Simulation summary

| formula | space group | functional | E_form [eV/atom] |
|---|---|---|---|
| CaF4Zn | I41/a | r2SCAN | -3.40 |